First-principles data

Calculations on Ba₂FeTaO₆ in No. 123 (under uniaxial strain of +1.2% in the [100] direction) with DFT-PBE (remark: not the ground state) yield an electronic density of states near the Fermi level (within about 0.2 eV) of 0.234 states/eV per atom, a spin polarisation of the electronic states near the Fermi level of -57.77 %, a largest local magnetic moment (spin contribution) of 3.596 μB, an E_strained − E_unstrained of 1.296 meV atom⁻¹ and a longitudinal stress in uniaxial tension (+) or compression (−) of 2.692 GPa.